Calculated properties

We ran r²SCAN on Sr2NiRh3Sn4 (P-4m2) and found that its interband ε2 (3 eV) is 6.3 and its interband ε2 (5 eV) is 6.3.
We ran r²SCAN on Pd8InSn2 (C2/m) and found that its interband ε2 (0.5 eV) is 78, its interband ε2 (0.75 eV) is 30, its interband ε2 (1 eV) is 22, its interband ε2 (1.25 eV) is 17, its interband ε2 (1.5 eV) is 15 and its interband ε2 (2 eV) is 14.